First-principles data

amorphous WO3 with an OH density of 4.1 nm⁻², as a model of native W oxide, reaction O-H* + Hf(MeCp)2Me2 → O-Hf(MeCp)2Me* + CH4 (Hf(MeCp)2Me2 = dimethylbis(methylcyclopentadienyl)hafnium), 1.46 nm² cell, gas at 10 Pa / transition-state theory on optB88-vdW//r²SCAN+rVV10 (remark: r2SCAN+rVV10 missed its lab check on sticking probabilities; one patch of a glass that a learned potential made) / log10 of the site-normalised net rate (s⁻¹) at 150 °C, parallel reactions not considered 4.1 / log10 of the site-normalised net rate (s⁻¹) at 250 °C, parallel reactions not considered 4.1 / log10 of the site-normalised net rate (s⁻¹) at 350 °C, parallel reactions not considered 4.0 / log10 of the site-normalised net rate (s⁻¹) at 450 °C, parallel reactions not considered 3.7
bare W(110), reaction AlMe3 → C3H8Al* + H* (by C-H scission; AlMe3 = trimethylaluminium) at a full inhibitor layer of acetic acid (bound by AcOH → C2H3O2* + ½ H2; 7.4 per nm²), less one molecule per cell,, 1.48 nm² cell, gas at 10 Pa / transition-state theory on rev-vdW-DF2//r²SCAN+rVV10 (remark: not checked against measurements; assumes that the H is carried off; the inhibitors move aside, over an unknown barrier; with estimated vibrations) / log10 of the site-normalised net rate (s⁻¹) at 150 °C, parallel reactions not considered -9.6 / log10 of the site-normalised net rate (s⁻¹) at 250 °C, parallel reactions not considered -8.2 / log10 of the site-normalised net rate (s⁻¹) at 350 °C, parallel reactions not considered -7.2
a-SiO2 (4.1 OH/nm²), reaction O-H* + WF6 → O-WF5* + HF at a full inhibitor layer of acetic acid (bound by AcOH + OH* → C2H3O2* + H2O; 3.4 per nm²), 1.45 nm² cell, gas at 10 Pa / transition-state theory on optB88-vdW//r²SCAN+rVV10 (remark: not checked against measurements; one patch of a glass that a learned potential made; the slab has a lower form; with estimated vibrations) / log10 of the site-normalised net rate (s⁻¹) at 250 °C, parallel reactions not considered -14.6 / log10 of the site-normalised net rate (s⁻¹) at 400 °C, parallel reactions not considered -11.6 / log10 of the site-normalised net rate (s⁻¹) at 550 °C, parallel reactions not considered -9.7
amorphous Al2O3 with 7.2 OH per nm², reaction O-H* + Mo(MeCp)(CO)2(NO) → O-Mo(CO)2(NO)* + MeCpH (Mo(MeCp)(CO)2(NO) = dicarbonyl(methylcyclopentadienyl)(nitrosyl)molybdenum) at a full inhibitor layer of (dimethylamino)trimethylsilane (bound by SiMe3(NMe2) + H* → SiC3H9* + C2H7N; 2.7 per nm²), 1.11 nm² cell, gas at 10 Pa / transition-state theory on rev-vdW-DF2//r²SCAN+rVV10 (remark: not checked against measurements; from a constrained structure, not a true saddle; one patch of a glass that a learned potential made; the slab has a lower form; with estimated vibrations) / log10 of the site-normalised net rate (s⁻¹) at 150 °C, parallel reactions not considered -25.4 / log10 of the site-normalised net rate (s⁻¹) at 250 °C, parallel reactions not considered -20.9 / log10 of the site-normalised net rate (s⁻¹) at 350 °C, parallel reactions not considered -17.8
Si(100)-(2×1), with one H on each dimer atom, reaction RuCp2 → Ru(C5H5)* + C5H5* (with further changes of bonds, opening one of the surface's Si-Si bonds; RuCp2 = bis(cyclopentadienyl)ruthenium), 1.18 nm² cell, gas at 10 Pa / transition-state theory on rev-vdW-DF2//r²SCAN+rVV10 (remark: this method missed its lab check on sticking probabilities; a higher saddle may lie on the way; other bonds change too; the product can fall back, so it assumes a further step that takes 1 s; the saddle covers only part of the step; with estimated vibrations) / log10 of the site-normalised net rate (s⁻¹) at 150 °C, parallel reactions not considered -30.1 / log10 of the site-normalised net rate (s⁻¹) at 250 °C, parallel reactions not considered -26.8 / log10 of the site-normalised net rate (s⁻¹) at 350 °C, parallel reactions not considered -24.5 / log10 of the site-normalised net rate (s⁻¹) at 450 °C, parallel reactions not considered -22.8
H/Co(0001) (θ = 1 ML, fcc hollows), reaction HfCl4 → HfCl3* + Cl*, 0.84 nm² cell, gas at 10 Pa / transition-state theory on r²SCAN+rVV10 (remark: this method missed its lab check on sticking probabilities; a higher saddle may lie on the way; another reaction may be faster; the product can fall back, so it assumes a further step that takes 1 s) / log10 of the site-normalised net rate (s⁻¹) at 150 °C, parallel reactions not considered -15.2 / log10 of the site-normalised net rate (s⁻¹) at 250 °C, parallel reactions not considered -14.8 / log10 of the site-normalised net rate (s⁻¹) at 350 °C, parallel reactions not considered -14.4 / log10 of the site-normalised net rate (s⁻¹) at 450 °C, parallel reactions not considered -14.2
clean C54-TiSi2(001), reaction Hf(NMe2)4 → C8H23HfN4* + H* (by C-H scission; Hf(NMe2)4 = tetrakis(dimethylamido)hafnium) at a full inhibitor layer of butylphosphonic acid (bound by BuPO3H2 → PC4H10O3* + H*; 3.8 per nm²), less one molecule per cell,, 1.57 nm² cell, gas at 10 Pa / transition-state theory on optB88-vdW//r²SCAN+rVV10 (remark: not checked against measurements; assumes that the H is carried off; the slab has a lower form; with estimated vibrations) / log10 of the site-normalised net rate (s⁻¹) at 150 °C, parallel reactions not considered -7.3 / log10 of the site-normalised net rate (s⁻¹) at 250 °C, parallel reactions not considered -7.2 / log10 of the site-normalised net rate (s⁻¹) at 350 °C, parallel reactions not considered -7.2
a-HfO2 (6.7 OH/nm²), reaction O-H* + Hf(NMe2)4 → O-Hf(NMe2)3* + HNMe2 (Hf(NMe2)4 = tetrakis(dimethylamido)hafnium) at a full inhibitor layer of methanethiol (bound by MeSH + OH* → CH3S* + H2O; 3.3 per nm²), less one molecule per cell,, 1.19 nm² cell, gas at 10 Pa / transition-state theory on rev-vdW-DF2//r²SCAN+rVV10 (remark: not checked against measurements; one patch of a glass that a learned potential made; with estimated vibrations) / log10 of the site-normalised net rate (s⁻¹) at 150 °C, parallel reactions not considered 4.1 / log10 of the site-normalised net rate (s⁻¹) at 250 °C, parallel reactions not considered 4.0 / log10 of the site-normalised net rate (s⁻¹) at 350 °C, parallel reactions not considered 2.7
bare TiN(100), reaction RuCp2 → C10H9Ru* + H* (by C-H scission, on the surface's metal atoms; RuCp2 = bis(cyclopentadienyl)ruthenium) at a full inhibitor layer of bis(dimethylamino)dimethylsilane (bound by SiMe2(NMe2)2 → SiC4H12N* + C2H6N*; 1.1 per nm²), less one molecule per cell,, 1.78 nm² cell, gas at 10 Pa / transition-state theory on r²SCAN+rVV10 (remark: not checked against measurements; an unconfirmed saddle; assumes that the H is carried off; other bonds change too; with estimated vibrations) / log10 of the site-normalised net rate (s⁻¹) at 150 °C, parallel reactions not considered -0.3 / log10 of the site-normalised net rate (s⁻¹) at 250 °C, parallel reactions not considered -0.2 / log10 of the site-normalised net rate (s⁻¹) at 350 °C, parallel reactions not considered -0.1
amorphous Si3N4 film surface with NH2 and NH site densities of 4.3 and 4.3 nm⁻², respectively, reaction Mo(PhEt)2 → Mo(PhEt)* + PhEt (Mo(PhEt)2 = bis(ethylbenzene)molybdenum), 1.16 nm² cell, gas at 10 Pa / transition-state theory on HSE06-D3(BJ)//r²SCAN+rVV10 (remark: r2SCAN+rVV10 missed its lab check on sticking probabilities; a lower path may exist; a structure isn't fully relaxed; an upper limit; crowded by its periodic images; from a constrained structure, not a true saddle; its edge-sharing tetrahedra may be unusually reactive; one patch of a glass that a learned potential made; the slab has a lower form; with estimated vibrations) / log10 of the site-normalised net rate (s⁻¹) at 150 °C, parallel reactions not considered -12.9 / log10 of the site-normalised net rate (s⁻¹) at 250 °C, parallel reactions not considered -11.0 / log10 of the site-normalised net rate (s⁻¹) at 350 °C, parallel reactions not considered -9.7 / log10 of the site-normalised net rate (s⁻¹) at 450 °C, parallel reactions not considered -8.7
bare Mo(110), reaction Ru(tmm)(CO)3 → Ru(tmm)(CO)3* (between the inhibitors; Ru(tmm)(CO)3 = tricarbonyl(trimethylenemethane)ruthenium) at a full inhibitor layer of bis(dimethylamino)dimethylsilane (bound by SiMe2(NMe2)2 → SiC6H17N2* + ½ H2; 2.0 per nm²), 1.54 nm² cell, gas at 10 Pa / transition-state theory on optB88-vdW//r²SCAN+rVV10 (remark: not checked against measurements; from a constrained structure, not a true saddle; the inhibitors move aside, over an unknown barrier; the top may be a constrained point on the way into the layer; with estimated vibrations) / log10 of the site-normalised net rate (s⁻¹) at 150 °C, parallel reactions not considered 3.9 / log10 of the site-normalised net rate (s⁻¹) at 250 °C, parallel reactions not considered 2.9 / log10 of the site-normalised net rate (s⁻¹) at 350 °C, parallel reactions not considered 2.1
hydroxylated ZrO2(-111) in the monoclinic phase, with 4.5 bridging OH/nm², reaction MoCl5 → MoCl4* + Cl*, 1.33 nm² cell, gas at 10 Pa / transition-state theory on optB88-vdW//r²SCAN+rVV10 (remark: r2SCAN+rVV10 missed its lab check on sticking probabilities; an unconfirmed saddle; includes a rearrangement of the surface; other bonds change too; the product can fall back, so it assumes a further step that takes 1 s; the saddle may be that of another motion; with estimated vibrations) / log10 of the site-normalised net rate (s⁻¹) at 150 °C, parallel reactions not considered 3.6 / log10 of the site-normalised net rate (s⁻¹) at 250 °C, parallel reactions not considered 2.9 / log10 of the site-normalised net rate (s⁻¹) at 350 °C, parallel reactions not considered 2.5 / log10 of the site-normalised net rate (s⁻¹) at 450 °C, parallel reactions not considered 2.1